First-principles data

AgPt9Y2 (P4/mmm, #123), neutral vacant Pt site (Va_Pt) (site 4 of 4), vs. pure elements, 24 atoms/cell by MACE-MPA-0 (machine-learned potential) => ΔEf 1.01 eV